First-principles data

## monoclinic CaMg₂Cu₂ intermetallic in C2/m, No. 12, Bᵢ⁰, 45-atom cell
HSE results
average DOS within approximately ±0.4 eV of the Fermi level: 0.380 states/eV per atom